Calculated properties

HISS run on C₁₀H₆As₄Se₄ [Fmmm] finished: calculated E_gap = 0.84 eV
r2SCAN+rVV10 run on F4 H2 K3 Sc1 [C2/m] finished: heat of formation = -2.53 eV atom⁻¹